Computed values

Q: What does r2SCAN+U shifted to the HSE06 gap give for Ge₃Ni₂O₈ (C2/m, No. 12)?
A: The refractive index at 589 nm for light polarized at 32° to a is 1.93, the refractive index n for 589 nm light polarised at 24° to the c axis is 1.94 and the b-axis refractive index at 589 nm is 1.96.

Q: What does r2SCAN shifted to the HSE06 gap give for I₆O₁₈PtRb₂ (R3̄, No. 148)?
A: The refractive index at 589 nm (E ⊥ c) is 2.10 and the c-axis refractive index at 589 nm is 2.15.